In the lab, Cr (bcc, Im-3m) shows a mean surface energy of 2.32 J/m² (best value, extrapolated to 0 K). The (311) surface of Cr (space group Im-3m) (3.8 Å film) was studied in r2SCAN (remark: doubtful), where its surface energy γ equals 2.07 J/m2.
In the lab, SiO2 (amorphous, fused silica) shows a band gap of 9.0 eV (298 K). alpha-cristobalite SiO2 (space group P4_12_12) was studied in mBJ, where its calculated largest energy gap near the Fermi level equals 8.793 eV and its calculated HOMO-LUMO gap equals 8.793 eV.
Within HSE06, CuGeO3 (space group P2_1/c) is found to have a minimum distance between any two atoms of 1.770 Å.
A neutral lanthanum monovacancy (VLa) in La2FePdO6 (space group R-3) (supercell size: 30 atoms) was studied in r²SCAN+rVV10 (remark: not the ground state), where its density of states within about 0.4 eV of the Fermi energy equals 0.054 states/eV per atom, its spin polarisation near the Fermi level equals -7.40 %, its M_tot per cell equals 15 μ_B and its largest local magnetic moment (spin contribution) equals 3.857 μ_B.